compound	symmetry	theory	remark	energy relative to the bcc structure [meV/atom]
hexagonal close-packed potassium	-	PET-MAD-S 1.6 (machine-learned potential)	-	0.49
hcp Rb	P63/mmc	SevenNet-0 (machine-learned potential)	doubtful: the result may have an error that comes from the set-up or the analysis	0.00